Simulation summary

DFT (LDA) run on Cu3RuY4 (space group No. 123), (110)-oriented surface, 12.0 Å film finished: calculated band gap = 0.00 eV
HSE12s run on C3Nb2TaW (space group No. 160) finished: density of states within about 0.4 eV of the Fermi level = 0.358 states/eV per atom
DFT-PBEsol run on AgIn2Sn2 (space group No. 107), (110)-oriented surface, 11.5 Å film (remark: doubtful: the cells may differ in a second way, such as a distortion that only some of them made, so their differences needn't come from the stated change) finished: surface energy = 0.51 J/m2
N12 run on N2TaY (space group No. 166), (10-10)-oriented surface, 3.7 Å film finished: work function = 3.07 eV
WC run on IrMg4PtSn2 (space group No. 187), point defect Ni_{Ir}, 1 in 4 finished: density of states within about 0.4 eV of the Fermi level = 0.229 states/eV per atom
vdW-DF-C09 run on CuRh3 (space group No. 166), (10-10)-oriented surface, 7.7 Å film finished: density of states within about 0.2 eV of the Fermi level = 1.490 states/eV per atom
DFT-HSE06 run on Ca5Li (space group No. 2) (remark: doubtful) finished: density of states within about 0.4 eV of the Fermi level = 0.877 states/eV per atom
DFT-PBEsol run on AlMoNbTi (space group No. 99), (110)-oriented surface, 9.2 Å film finished: density of states within about 0.2 eV of the Fermi level = 0.868 states/eV per atom
DFT-PBEsol run on HfNb2Cr2N5 (space group R3m), Co substituting for Cr (site 1 of 2), 1 in 8 finished: density of states within about 0.4 eV of the Fermi level = 0.372 states/eV per atom, spin polarisation near the Fermi level = -19.26 %, largest spin moment on one atom = 2.088 μB
DFT-PBEsol run on AuCuPd6Sn4 (space group No. 164), (10-10)-oriented surface, 11.7 Å film finished: work function = 4.63 eV
M06-SX run on Ge6Ir7Sc4 (space group No. 229), point defect Ag_{Ir} (6-fold site), 14.3% Ag finished: density of states within about 0.4 eV of the Fermi level = 0.262 states/eV per atom
DFT-PBEsol run on CrCu2S4, sheet finished: lattice constant a = 5.189 Å, height between the outermost atoms = 2.556 Å
vdW-DF-cx run on In5CN4 (space group I4/m) (remark: doubtful: it includes the strain energy of another functional's geometry) finished: formation energy = 0.31 eV/atom
MACE-MPA-0 (machine-learned potential) run on YNbN2O (space group Pmc21) finished: volume = 13.5 Å³/atom
rMS-RPBEl run on AlBaSnZn2 (space group No. 107), (100)-oriented surface, 11.5 Å film (remark: doubtful: it includes the strain energy of another functional's geometry) finished: surface energy = 0.68 J/m2
DFT-HSE06 run on MgBePb2As4 (space group I-4) finished: volume = 25.9 Å³/atom
PET-OMAD-S (machine-learned potential) run on In8Sr (space group No. 139), (100)-oriented surface, 14.7 Å film finished: surface energy = 0.44 J/m2
DFT-r2SCAN run on MgNbRuNi (space group F-43m) finished: lattice constant a = 6.157 Å, density = 7.884 g/cm³, mean distance to the nearest neighbour = 2.666 Å, mean distance from Ru to its 8 nearest neighbours = 2.666 Å
r2SCAN+SOC run on Al4Cu2Ir (space group No. 65) finished: density of states within about 0.4 eV of the Fermi level = 0.204 states/eV per atom
PBEsol+DMFT run on Ti3W2Zn, (110) film, about 9 Å thick, with Zr for the outermost Ti finished: largest lasting moment of a d shell in the paramagnet = 0.128 μB, largest instantaneous moment of a d shell = 1.629 μB, mass enhancement of the quasiparticles = 1.039
HSE06+D3(BJ) run on Hf3Se6Te2Ti (space group No. 10), point defect S_{Te}, 1 in 4 (remark: doubtful: the cells may differ in a second way, such as a distortion that only some of them made, so their differences needn't come from the stated change) finished: density of states within about 0.4 eV of the Fermi level = 0.117 states/eV per atom
r2SCAN+D3(BJ)+SOC run on Cd4Zn4S7Te (space group Pm), Al substituting for Zn (site 1 of 4), 1 in 8 (remark: doubtful: it includes the strain energy of another functional's geometry) finished: substitution energy = 0.70 eV
DFT (LDA) run on BaSb2Zn2 (space group No. 129) (remark: doubtful) finished: density of states within about 0.2 eV of the Fermi level = 0.361 states/eV per atom
DFT-r2SCAN run on CGeSi6Sn4 (space group No. 1), point defect Sb_{Sn} (site 2 of 4), 1 in 12 finished: lattice constant a = 5.629 Å, lattice constant b = 6.875 Å, lattice constant c = 8.055 Å, mean distance from the doped site to its 4 nearest neighbours = 2.673 Å, change in volume per atom = 0.163 %
DFT-HSE06 run on Cd2Ir4MgSi (space group No. 38) finished: density of states within about 0.4 eV of the Fermi level = 0.247 states/eV per atom, energy of mixing from Ir4Cd3Si and Ir4Mg3Si in the I4/mmm structure = -12.62 meV/atom
HLE17 run on HfZrRuRh (space group F-43m) finished: density of states within about 0.2 eV of the Fermi level = 0.785 states/eV per atom
optB88-vdW run on Ba2BiO6Ta (space group No. 148), point defect Cr_{Bi}, 1 in 4 finished: net spin moment of the cell = 3 μB, largest spin moment on one atom = 2.796 μB
AM05 run on Al5Co (space group No. 140), point defect V_{Al} (q = 0) (9-fold site), 24-atom cell finished: density of states within about 0.4 eV of the Fermi level = 0.360 states/eV per atom
DFT-r2SCAN run on AuCuIn (space group No. 139), (001)-oriented surface, 13.6 Å film finished: mean distance to the nearest neighbour = 2.700 Å, distance between the film's outermost nuclei = 11.12 Å, shortest distance between two atoms = 2.640 Å
HSEsol run on In4Sn5 (space group No. 12), (010)-oriented surface, 4.8 Å film finished: work function = 4.47 eV
DFT-PBEsol run on Mo2N6TaW3 (space group No. 156) finished: bulk modulus = 292 GPa
DFT-r2SCAN run on α-Cr finished: density of states within about 0.4 eV of the Fermi level = 0.684 states/eV per atom